r²SCAN+SOC predicts that electrons in the conduction band of CuGa₅S₈ (copper gallium sulfide) [P-42m] has a Seebeck coefficient (1e+18 cm⁻³ doping, 900 K) of -511 μV/K, a Seebeck coefficient (1e+19 cm⁻³ doping, 900 K) of -321 μV/K and a Seebeck coefficient (1e+20 cm⁻³ doping, 900 K) of -174 μV/K.
HSE06+SOC predicts that free holes in AlCu₂BS₄ [I-4] has a Seebeck coefficient (1e+18 cm⁻³ doping, 900 K) of 801 μV/K, a Seebeck coefficient (1e+19 cm⁻³ doping, 900 K) of 603 μV/K, a Seebeck coefficient (1e+20 cm⁻³ doping, 900 K) of 406 μV/K and a Seebeck coefficient (1e+21 cm⁻³ doping, 900 K) of 217 μV/K.
r²SCAN+SOC predicts that free holes in Hg₂SO₄ [P2/c] has a Seebeck coefficient (1e+18 cm⁻³ doping, 900 K) of 586 μV/K, a Seebeck coefficient (1e+19 cm⁻³ doping, 900 K) of 389 μV/K, a Seebeck coefficient (1e+20 cm⁻³ doping, 900 K) of 202 μV/K and a Seebeck coefficient (1e+21 cm⁻³ doping, 900 K) of 71 μV/K.
HSE06+SOC gives free holes in PtSr₈Si₂O₁₄ [C2] (remark: The holes are so heavy that they may hop rather than move in bands, which the calculation assumes) a Seebeck coefficient (1e+18 cm⁻³ doping, 900 K) of 744 μV/K, a Seebeck coefficient (1e+19 cm⁻³ doping, 900 K) of 545 μV/K, a Seebeck coefficient (1e+20 cm⁻³ doping, 900 K) of 345 μV/K and a Seebeck coefficient (1e+21 cm⁻³ doping, 900 K) of 132 μV/K.
HSE06+SOC gives electrons in Tl2CdSnTe4 [I-42m] a Seebeck coefficient (1e+18 cm⁻³ doping, 900 K) of -328 μV/K, a Seebeck coefficient (1e+19 cm⁻³ doping, 900 K) of -424 μV/K, a Seebeck coefficient (1e+20 cm⁻³ doping, 900 K) of -242 μV/K and a Seebeck coefficient (1e+21 cm⁻³ doping, 900 K) of -85 μV/K.
r²SCAN+SOC predicts that electrons in the conduction band of Ba₂CaSnTe₄ (barium calcium tin telluride) [P2/m] has a Seebeck coefficient (1e+18 cm⁻³ doping, 900 K) of -648 μV/K, a Seebeck coefficient (1e+19 cm⁻³ doping, 900 K) of -450 μV/K, a Seebeck coefficient (1e+20 cm⁻³ doping, 900 K) of -258 μV/K and a Seebeck coefficient (1e+21 cm⁻³ doping, 900 K) of -101 μV/K.
HSE06+SOC predicts that electrons in the conduction band of Ba(ClO₃)₂·H₂O [C2/c] has a Seebeck coefficient (1e+18 cm⁻³ doping, 900 K) of -798 μV/K, a Seebeck coefficient (1e+19 cm⁻³ doping, 900 K) of -599 μV/K, a Seebeck coefficient (1e+20 cm⁻³ doping, 900 K) of -401 μV/K and a Seebeck coefficient (1e+21 cm⁻³ doping, 900 K) of -203 μV/K.
r²SCAN+SOC gives electrons in Ag9BS6 [P1] (remark: The undoped crystal's own electrons and holes change the coefficient by 10 μV/K or more up to 10¹⁸ per cm³ at 900 K, and the second set's often at heavier doping and lower temperature too. Those values hang on the gap, and on giving electrons and holes the same relaxation time. r2SCAN usually makes a gap too narrow. HSE06 gives these bands a gap of 1.17 eV) a Seebeck coefficient (1e+18 cm⁻³ doping, 900 K) of -309 μV/K, a Seebeck coefficient (1e+19 cm⁻³ doping, 900 K) of -228 μV/K and a Seebeck coefficient (1e+20 cm⁻³ doping, 900 K) of -88 μV/K.
r²SCAN+SOC gives electrons in the conduction band of MgCdO₂ (magnesium cadmium oxide) [R-3m] a Seebeck coefficient (1e+18 cm⁻³ doping, 900 K) of -464 μV/K, a Seebeck coefficient (1e+19 cm⁻³ doping, 900 K) of -270 μV/K and a Seebeck coefficient (1e+20 cm⁻³ doping, 900 K) of -106 μV/K.
r²SCAN+SOC gives free holes in AgMgGaSe₃ (silver magnesium gallium selenide) [Cm] (remark: The undoped crystal's own electrons and holes change the coefficient by 10 μV/K or more up to 10¹⁹ per cm³ at 900 K, and the second set's often at heavier doping and lower temperature too. Those values hang on the gap, and on giving electrons and holes the same relaxation time. r2SCAN usually makes a gap too narrow. HSE06 gives these bands a gap of 1.30 eV) a Seebeck coefficient (1e+18 cm⁻³ doping, 900 K) of 202 μV/K, a Seebeck coefficient (1e+19 cm⁻³ doping, 900 K) of 483 μV/K, a Seebeck coefficient (1e+20 cm⁻³ doping, 900 K) of 295 μV/K and a Seebeck coefficient (1e+21 cm⁻³ doping, 900 K) of 104 μV/K.
HSE06+SOC predicts that electrons in the conduction band of Ca₆Ge₂NF [Fm-3m] has a Seebeck coefficient (1e+18 cm⁻³ doping, 900 K) of -293 μV/K, a Seebeck coefficient (1e+19 cm⁻³ doping, 900 K) of -329 μV/K and a Seebeck coefficient (1e+20 cm⁻³ doping, 900 K) of -161 μV/K.
HSE06+SOC gives electrons in the conduction band of GaAl₂P₃O₁₂ [C2] a Seebeck coefficient (1e+18 cm⁻³ doping, 900 K) of -564 μV/K, a Seebeck coefficient (1e+19 cm⁻³ doping, 900 K) of -367 μV/K and a Seebeck coefficient (1e+20 cm⁻³ doping, 900 K) of -180 μV/K.
r²SCAN+SOC predicts that electrons in the conduction band of BaGa₂O₄ (barium gallium oxide) [Ama2] has a Seebeck coefficient (1e+18 cm⁻³ doping, 900 K) of -517 μV/K, a Seebeck coefficient (1e+19 cm⁻³ doping, 900 K) of -320 μV/K and a Seebeck coefficient (1e+20 cm⁻³ doping, 900 K) of -142 μV/K.
HSE06+SOC predicts that free holes in Li₂UO₄ (lithium uranium oxide) [Pnma] (remark: The holes are so heavy that they may hop rather than move in bands, which the calculation assumes) has a Seebeck coefficient (1e+18 cm⁻³ doping, 900 K) of 823 μV/K, a Seebeck coefficient (1e+19 cm⁻³ doping, 900 K) of 625 μV/K, a Seebeck coefficient (1e+20 cm⁻³ doping, 900 K) of 427 μV/K and a Seebeck coefficient (1e+21 cm⁻³ doping, 900 K) of 228 μV/K.
HSE06+SOC gives holes in BaPt(SO4)2 [C2/m] (remark: The holes are so heavy that they may hop rather than move in bands, which the calculation assumes) a Seebeck coefficient (1e+18 cm⁻³ doping, 900 K) of 800 μV/K, a Seebeck coefficient (1e+19 cm⁻³ doping, 900 K) of 602 μV/K, a Seebeck coefficient (1e+20 cm⁻³ doping, 900 K) of 403 μV/K and a Seebeck coefficient (1e+21 cm⁻³ doping, 900 K) of 201 μV/K.
r²SCAN+SOC predicts that electrons in Na5CuO2S [P4/mmm] has a Seebeck coefficient (1e+18 cm⁻³ doping, 900 K) of -631 μV/K, a Seebeck coefficient (1e+19 cm⁻³ doping, 900 K) of -434 μV/K, a Seebeck coefficient (1e+20 cm⁻³ doping, 900 K) of -251 μV/K and a Seebeck coefficient (1e+21 cm⁻³ doping, 900 K) of -126 μV/K.